Calculations on the band of the umbrella of CH3 bonded to Si (3 modes per cell) at the reacting site before the step O-SiMe3* + SiH2(NEt2)2 → O-SiH2(NEt2)* + SiMe3(NEt2) (earlier: SiMe3(NMe2) binds at O-H and loses NMe2 as HNMe2) on SiO₂(101) (α-cristobalite, 4.9 single silanols/nm²) (1.6 nm² cell) with r2SCAN+rVV10 (remark: such values missed their lab check in r2SCAN+rVV10) yield an intensity-weighted ⟨ν̃_harm⟩ of 1272 cm-1 and a harmonic wavenumber with deuterium substituted for hydrogen of 1013 cm-1.